Calculated properties

Calculations on MnRuP [P-62m] with SevenNet-l3i5 (machine-learned potential) (remark: not the ground state) yield a shear modulus (Hill average) of 70.43 GPa, a Young's modulus (Hill average) of 186.1 GPa, an elastic constant C11 of 280.1 GPa, an elastic constant C12 of 140.2 GPa, an elastic constant C13 of 126.1 GPa and an elastic constant C33 of 226.6 GPa.

With PET-OMAD-S (machine-learned potential), we obtain for TaCo2Al5 [I4/mmm] (at a pressure of 6 GPa) a shear modulus (Hill average) of 118.5 GPa, a Young's modulus (Hill average) of 287.6 GPa, an elastic constant C11 of 331.5 GPa, an elastic constant C12 of 54.62 GPa, an elastic constant C13 of 112.7 GPa and an elastic constant C33 of 281.6 GPa.